We ran r²SCAN on an In atom occupying a Ga lattice site adjacent to an interstitial H atom in gallium nitride (charge -1, atom: In with 1 H at 1.93 Å and 4 N at 2.14 to 2.15 Å, part of the defect) and found that its QTAIM atomic charge of In in the ground state is 1.57 e.

We ran harmonic transition-state theory on optB88-vdW//rev-vdW-DF2 on the reaction Ru(cymene)(chd)* → Ru(chd)* + cymene* on Ru(10-15) (chd: 1,3-cyclohexadiene, cymene: p-cymene) (remark: the same calculation in rev-vdW-DF2 missed its lab check on barriers; an adsorbate's ring lies on the surface, and has nearly left its metal; the barrier may be too low, as DFT didn't follow the whole path) and found that its decadic logarithm of the forward rate coefficient in s⁻¹ at 200 °C is 6.0, its decadic logarithm of the forward rate coefficient in s⁻¹ at 300 °C is 7.2 and its decadic logarithm of the forward rate coefficient in s⁻¹ at 400 °C is 8.0.